Simulation summary

We ran PBEsol+SOC on copper-site manganese in tetragonal Ag3CuCl4 in I-42m (1/4 substitution) (remark: doubtful: the moment doesn't fit the electron count, so bands are partly filled on this k-mesh) and found that its net magnetic moment of the simulation cell (spin only) is 4.813 μ_B, its maximum atom-resolved spin moment is 4.219 μ_B and its largest absolute orbital contribution to an atom's magnetic moment is 0.004 μ_B.
When the (010) surface of orthorhombic La2AgCu in Pmn21 (film 22.4 angstroms in thickness) is calculated with HSE12, the calculated band gap Eg is 0.00 eV.
When Mg2RhIn3 in Pmma is calculated with r²SCAN, the D(E) averaged from about 0.4 eV below to about 0.4 eV above EF is 0.314 states/eV per atom.
We ran r²SCAN+rVV10 on indium-site silicon (next to 1 In and 3 S) in monoclinic In3GaSeS3 in Pm (1/12 substitution) and found that its energy of substitution is 1.68 eV.
We ran PBEsol on the (101) surface of Zr4Ag in I4/m (7.1 Å film) and found that its surface energy is 1.93 J m⁻².
When a neutral magnesium-on-cobalt antisite in tetragonal MgRuCo2C in P4/mmm (simulation box of 30 atoms) is calculated with BEEF-vdW, the D(E) averaged from about 0.4 eV below to about 0.4 eV above EF is 0.865 states/eV per atom, the spin polarisation near the Fermi level is -34.39 %, the net magnetic moment of the simulation cell (spin only) is 8.186 μ_B and the maximum atom-resolved spin moment is 0.972 μ_B.
When a neutral Cu-on-Ca antisite in Ca2Cu3NiAs4 in P-4m2 (30-atom cell) is calculated with HSE06, the D(E) averaged from about 0.4 eV below to about 0.4 eV above EF is 0.305 states/eV per atom.
When a neutral missing titanium atom (6-fold site) in hexagonal Ti3InN2 in P63/mmc (simulation box of 48 atoms) is calculated with r²SCAN+D3(BJ), the D(E) averaged from about 0.4 eV below to about 0.4 eV above EF is 0.482 states/eV per atom.
We ran PBEsol on the (11-20) surface of KCuTe in P63/mmc (8.8 Å film) and found that its surface energy is 0.40 J m⁻².
We ran HSE06 on the (110) surface of tetragonal Ta5Fe in P4/mmm (film 6.7 angstroms in thickness) and found that its calculated band gap Eg is 0.00 eV.
When tetragonal CrIr4 in I4/m is calculated with PBEsol, the wavenumber of the lowest-lying optical phonon at the Brillouin zone centre (negative if imaginary) is 122.3 cm^-1.
We ran r²SCAN on the (100) surface of tetragonal Zn4STe3 in I-42m (film 5.9 angstroms in thickness) and found that its E_vac − E_CBM is 4.11 eV.
We ran r²SCAN+rVV10+SOC on Cu substituting for Ti in TiS in P-6m2 (1 in 18) and found that its D(E) averaged from about 0.4 eV below to about 0.4 eV above EF is 0.391 states/eV per atom.
When tetragonal AgCuIn2S4 in I-42m is calculated with r²SCAN, the cell volume per atom is 22.8 A^3/atom.
When tetragonal TiTa4Mo5 in P4/mmm is calculated with HISS, the calculated band gap Eg is 0.00 eV.
We ran HSE06+D3 on orthorhombic ZrGeSeTe3 in Cmc21 and found that its cell volume per atom is 29.3 A^3/atom.
We ran HSE06 on a neutral Zn vacancy (site 3 of 4) in Cd3Zn4O7 in Cm (28-atom cell) (remark: doubtful) and found that its calculated largest spacing between adjacent energy levels near the Fermi level is 0.524 eV.
When bismuth-site zirconium in rhombohedral Ca2BiTaO6 in R-3 (1/4 substitution) is calculated with MS-B86bl (remark: doubtful), the net magnetic moment of the simulation cell (spin only) is 0.417 μ_B and the maximum atom-resolved spin moment is 0.036 μ_B.
When Ru substituting for Ta in TaS2 in R-3m (25% Ru) is calculated with HSEsol, the net magnetic moment of the simulation cell (spin only) is 0.525 μ_B and the maximum atom-resolved spin moment is 1.351 μ_B.
When the (100) surface of orthorhombic MgHg2S3 in Cmc21 (film 18.4 angstroms in thickness) is calculated with HSE06, the VBM depth below vacuum is 6.55 eV.
We ran r²SCAN+SOC on rhombohedral RaWF6 in R-3m (remark: doubtful: it relaxed to a cell whose proportions differ from the given one's by over 8%) and found that its formation energy is -3.12 eV/atom.
We ran HSE06 on a neutral helium interstitial in rhombohedral Ca2SbAt in R-3m (28-atom cell, μi = μi(pure element)) (remark: doubtful: it includes the strain energy of another functional's geometry) and found that its ΔEf is 0.58 eV.
When a neutral Hf vacancy (site 1 of 3) in Hf3Zr3CN5 in P3m1 (36-atom cell, from the pure elements) is calculated with MACE-MPA-0 (machine-learned potential), the ΔEf is 3.33 eV.
When the (100) surface of orthorhombic CaPb4S5 in Immm (film 8.3 angstroms in thickness) is calculated with HSEsol, the E_vac − E_CBM is 2.70 eV.